DFT results

When the band of the symmetric C-H stretch of CH3 bonded to Si (3 modes per cell) at the reacting site after the step O-H* + SiMe3(NMe2) → O-SiMe3* + HNMe2 on Si(100)-(2×1), with one OH and one H on each dimer, and every OH on the same side of the row (1.2 nm² cell) is calculated with PBEsol (remark: the product may have lower forms), the intensity-weighted band centre (harmonic) is 2945 cm^-1.
When the tin–nitrogen complex (Sn_Hf–N_i) in m-HfO2 (charge +2, C1 symmetry, local vibrational mode: the highest of 2) is calculated with HSE06 at r2SCAN's lattice (remark: its lab check passed, but had no case like this), the harmonic wavenumber is 1190 cm^-1.
When the hafnium–nitrogen complex (Hf_Ga–N_O) in monoclinic Ga2O3 (charge 0, at a 4-fold site of O and a 6-fold site of Ga, C1 symmetry, local vibrational mode: the only one, mainly a stretch of Ga-N) is calculated with PBEsol at r2SCAN's lattice (remark: its lab check passed, but had no case like this; may lie within the host's longitudinal optical band), the harmonic wavenumber is 816 cm^-1.
When the band of the Si-O stretch of OH bonded to Si (mixed with the bend of OH bonded to Si; motion of the slab's own bonds; one mode per cell) on amorphous SiO2 slab terminated with 2.1 O-Si(CH3)3 and 2.1 OH per nm² of surface (cell covering 1.5 square nanometres) is calculated with r2SCAN+rVV10 (remark: such values missed their lab check in r2SCAN+rVV10; one small patch, and a learned potential made the glass), the harmonic wavenumber is 917 cm^-1.
We ran RPBE at r2SCAN's lattice on the carbon–hafnium complex (C_Si–Hf_Si) in beta-Si3N4 (charge -3, C1 symmetry, local vibrational mode: the highest of 2 found about its light atoms, mainly a stretch of N-C) (remark: the defect has a further local mode, which wasn't calculated) and found that its harmonic wavenumber is 1251 cm^-1.
When the carbon–phosphorus complex (C_Si–P_Si) in 4H-SiC (4H polytype, charge +1, C1 symmetry, local vibrational mode: the highest of 7, mostly of atoms other than the defect's C and P, in a phonon gap) is calculated with PBEsol at r2SCAN's lattice (remark: its lab check passed, but had no case like this), the harmonic wavenumber is 716 cm^-1.
When the chlorine–hydrogen complex (Cl_O–H_i) in α-Al2O3 (charge 0, C1 symmetry, local vibrational mode: the 2nd highest of 3, a bend or wag of H across its bonds to Al and Al) is calculated with r2SCAN, the harmonic wavenumber is 1337 cm^-1, the harmonic frequency calculated in the 80-atom host supercell with one k-point is 1351 cm^-1 and the harmonic wavenumber with deuterium substituted for the hydrogen atom of the defect is 983 cm^-1.